First-principles data

Crystal	System	Method	Remark	¹⁷O C_Q [MHz]	Electric-field-gradient (EFG) asymmetry η
InGaZnO4 (amorphous, low density, 4.75 g/cm³)	O atom (bonded to 1 In and 2 Ga at 1.84 to 2.24 Å), quenched structure 3, no defects	r²SCAN	such values missed their lab check; a learned potential made the glass	5.38	0.46